DFT results

scalar-relativistic r²SCAN predicts that a pair of neutral F and Cl atoms in vacuum (lowest-lying state found, measured from the free-atom dissociation limit) (remark: not checked against measurements) has an energy relative to the separated atoms at R = 0.35 Å of 1005.8 eV, an energy relative to the separated atoms at R = 0.4 Å of 728.5 eV, an energy relative to the separated atoms at R = 0.45 Å of 547.5 eV, an energy relative to the separated atoms at R = 0.5 Å of 421.5 eV, an energy relative to the separated atoms at R = 0.6 Å of 243.5 eV and an energy relative to the separated atoms at R = 0.7 Å of 134.2 eV.
scalar-relativistic MP2 gives a pair of neutral B and Ir atoms in vacuum (lowest-lying state found, measured from the free-atom dissociation limit) (remark: not checked against measurements; lacks spin-orbit coupling, which matters here) an energy relative to the separated atoms at R = 0.7 Å of 191.5 eV, an energy relative to the separated atoms at R = 0.8 Å of 111.4 eV, an energy relative to the separated atoms at R = 0.9 Å of 63.61 eV, an energy relative to the separated atoms at R = 1 Å of 34.55 eV, an energy relative to the separated atoms at R = 1.1 Å of 17.38 eV and an energy relative to the separated atoms at R = 1.2 Å of 7.036 eV.
scalar-relativistic r²SCAN gives a pair of neutral Ar and Cs atoms in vacuum (lowest-lying state found, measured from the free-atom dissociation limit) (remark: not checked against measurements) an energy relative to the separated atoms at R = 1.2 Å of 95.22 eV, an energy relative to the separated atoms at R = 1.3 Å of 68.12 eV, an energy relative to the separated atoms at R = 1.4 Å of 49.63 eV, an energy relative to the separated atoms at R = 1.5 Å of 36.40 eV, an energy relative to the separated atoms at R = 1.6 Å of 26.83 eV and an energy relative to the separated atoms at R = 1.8 Å of 14.69 eV.
scalar-relativistic Hartree-Fock gives a pair of neutral N and P atoms in vacuum (lowest-lying state found, measured from the free-atom dissociation limit) (remark: not checked against measurements) an energy relative to the separated atoms at R = 0.1 Å of 7983.9 eV, an energy relative to the separated atoms at R = 0.125 Å of 5614.1 eV, an energy relative to the separated atoms at R = 0.15 Å of 4158.9 eV, an energy relative to the separated atoms at R = 0.2 Å of 2523.6 eV, an energy relative to the separated atoms at R = 0.25 Å of 1638.5 eV and an energy relative to the separated atoms at R = 0.3 Å of 1098.8 eV.
scalar-relativistic MP2 gives a pair of neutral Si and Lu atoms in vacuum (lowest-lying state found, measured from the free-atom dissociation limit) (remark: not checked against measurements) an energy relative to the separated atoms at R = 1.8 Å of 2.388 eV, an energy relative to the separated atoms at R = 2 Å of -0.074 eV and an energy relative to the separated atoms at R = 2.2 Å of -1.288 eV.
scalar-relativistic Hartree-Fock gives a pair of neutral Xe and Hg atoms in vacuum (lowest-lying state found, measured from the free-atom dissociation limit) (remark: not checked against measurements) an energy relative to the separated atoms at R = 2.6 Å of 2.022 eV, an energy relative to the separated atoms at R = 2.8 Å of 1.245 eV, an energy relative to the separated atoms at R = 3 Å of 0.770 eV, an energy relative to the separated atoms at R = 3.25 Å of 0.421 eV, an energy relative to the separated atoms at R = 3.5 Å of 0.229 eV and an energy relative to the separated atoms at R = 3.75 Å of 0.123 eV.
scalar-relativistic Hartree-Fock gives a pair of neutral Cd and W atoms in vacuum (lowest-lying state found, measured from the free-atom dissociation limit) (remark: not checked against measurements; lacks spin-orbit coupling, which matters here) an energy relative to the separated atoms at R = 1.8 Å of 12.51 eV, an energy relative to the separated atoms at R = 2 Å of 6.074 eV, an energy relative to the separated atoms at R = 2.2 Å of 2.872 eV, an energy relative to the separated atoms at R = 2.4 Å of 1.286 eV and an energy relative to the separated atoms at R = 2.6 Å of 0.525 eV.
scalar-relativistic LDA predicts that an isolated Ba⁰–Ba⁰ atom pair (lowest-lying state found, measured from the free-atom dissociation limit) (remark: not checked against measurements) has an energy relative to the separated atoms at R = 0.35 Å of 10883.9 eV, an energy relative to the separated atoms at R = 0.4 Å of 7503.9 eV, an energy relative to the separated atoms at R = 0.45 Å of 5357.8 eV, an energy relative to the separated atoms at R = 0.5 Å of 3820.6 eV, an energy relative to the separated atoms at R = 0.6 Å of 2083.9 eV and an energy relative to the separated atoms at R = 0.7 Å of 1267.4 eV.
scalar-relativistic LDA gives a pair of neutral Mo and I atoms in vacuum (lowest-lying state found, measured from the free-atom dissociation limit) (remark: not checked against measurements) an energy relative to the separated atoms at R = 1.4 Å of 52.01 eV, an energy relative to the separated atoms at R = 1.5 Å of 33.67 eV, an energy relative to the separated atoms at R = 1.6 Å of 21.39 eV, an energy relative to the separated atoms at R = 1.8 Å of 7.289 eV, an energy relative to the separated atoms at R = 2 Å of 0.625 eV and an energy relative to the separated atoms at R = 2.2 Å of -2.272 eV.
scalar-relativistic r²SCAN gives a pair of neutral Zr and Pd atoms in vacuum (lowest-lying state found, measured from the free-atom dissociation limit) (remark: not checked against measurements; r2SCAN's free Zr atom has a configuration that isn't the lowest in CCSD(T)) an energy relative to the separated atoms at R = 1.6 Å of 7.212 eV, an energy relative to the separated atoms at R = 1.8 Å of 0.094 eV, an energy relative to the separated atoms at R = 2 Å of -2.491 eV and an energy relative to the separated atoms at R = 2.2 Å of -3.225 eV.
scalar-relativistic Hartree-Fock predicts that a pair of neutral He and Ni atoms in vacuum (lowest-lying state found, measured from the free-atom dissociation limit) (remark: not checked against measurements) has an energy relative to the separated atoms at R = 1.2 Å of 5.163 eV, an energy relative to the separated atoms at R = 1.3 Å of 3.723 eV, an energy relative to the separated atoms at R = 1.4 Å of 2.797 eV, an energy relative to the separated atoms at R = 1.5 Å of 2.177 eV, an energy relative to the separated atoms at R = 1.6 Å of 1.741 eV and an energy relative to the separated atoms at R = 1.8 Å of 1.163 eV.
scalar-relativistic r²SCAN gives a pair of neutral Cl and Ir atoms in vacuum (lowest-lying state found, measured from the free-atom dissociation limit) (remark: not checked against measurements; lacks spin-orbit coupling, which matters here) an energy relative to the separated atoms at R = 1 Å of 130.3 eV, an energy relative to the separated atoms at R = 1.1 Å of 79.40 eV, an energy relative to the separated atoms at R = 1.2 Å of 48.21 eV, an energy relative to the separated atoms at R = 1.3 Å of 28.62 eV, an energy relative to the separated atoms at R = 1.4 Å of 16.12 eV and an energy relative to the separated atoms at R = 1.5 Å of 8.126 eV.